Simulation summary

We ran r2SCAN ΔSCF on a Ta atom (bonded to 5 N at 2.05 to 2.18 Å; 2.2 Å from the defect's centre; in the electrode's outer plane) at an O vacancy (2.0 Å into the amorphous Al2O3 from the electrode's outer plane) in a stack of amorphous Al2O3 capacitor with TaN(001) electrodes and 4.8 excess O atoms per nm² (remark: atoms' shifts narrowly missed their lab check; one small model of the interface; the stack has a lower, rebuilt form; includes a wider rearrangement of the stack) and found that its difference of the Ta 4f binding energy from that of gaseous TaF5 (the solid's counted from the Fermi level, and the gas's from the vacuum level) is -11.37 eV and its core-level Ta 4f binding-energy shift (relative to the mean line inside the electrode without the defect) is 0.37 eV.